How well do first-principles methods describe Bi2Te3-type In2Te3 (R-3m)?

Lattice constant c: calculated: r2SCAN+rVV10 29.3 Å; rVV10 28.97 Å; r2SCAN+D3(BJ) 29.34 Å; PBE+D3(BJ) 28.27 Å; DFT (PBE) 29.17 Å | lab: 29.65 Å (tetradymite type, high-pressure phase)
Lattice constant a: calculated: r2SCAN+D3(BJ) 4.268 Å; PBE+D3(BJ) 4.286 Å; DFT (PBE) 4.33 Å; rVV10 4.387 Å; r2SCAN+rVV10 4.268 Å | lab: 4.27 Å (tetradymite type, high-pressure phase)